First-principles data

When Er3Ga5 in Pnma is calculated with r2SCAN meta-GGA, the average QTAIM atomic volume of Er is 17.0 Å³ and the average QTAIM atomic volume of Ga is 22.3 Å³.
When GePd2Zr in Cmcm is calculated with r2SCAN meta-GGA, the average QTAIM atomic volume of Pd is 18.8 Å³, the average QTAIM atomic volume of Zr is 14.1 Å³ and the average QTAIM atomic volume of Ge is 15.1 Å³.